* MgRu$_{2}$O$_{6}$ (#136), P$_\text{i}$ defect: r²SCAN relaxation volume of one P interstitial 12.1 Å³, total magnetic moment of the cell with one extra P atom relative to the pristine cell 0.00 Bohr magnetons
* Ni$_{3}$Si$_{4}$ (#166), P$_\text{i}$ defect: r²SCAN (remark: with one Ni atom pushed out of its site) relaxation volume of one P interstitial 11.6 Å³
* inverse spinel MgGa$_{2}$O$_{4}$ (#74), P$_\text{i}$ defect: r²SCAN relaxation volume of one P interstitial 28.6 Å³, total magnetic moment of the cell with one extra P atom relative to the pristine cell 0.00 Bohr magnetons
* TiIrO$_{4}$ (#65), P$_\text{i}$ defect: r²SCAN relaxation volume of one P interstitial 16.7 Å³, total magnetic moment of the cell with one extra P atom relative to the pristine cell 0.34 Bohr magnetons
* ordered W$_{0.5}$Mo$_{0.5}$ (#227), P$_\text{i}$ defect: r²SCAN relaxation volume of one P interstitial 20.3 Å³, total magnetic moment of the cell with one extra P atom relative to the pristine cell 0.00 Bohr magnetons
* Ca$_{5}$Ni$_{2}$Sb (#140), P$_\text{i}$ defect: r²SCAN (remark: with one Ni atom pushed out of its site) relaxation volume of one P interstitial 9.6 Å³
* C40 NbSi2 (P6222), interstitial P: r²SCAN relaxation volume of one P interstitial 15.1 Å³, total magnetic moment of the cell with one extra P atom relative to the pristine cell 0.00 Bohr magnetons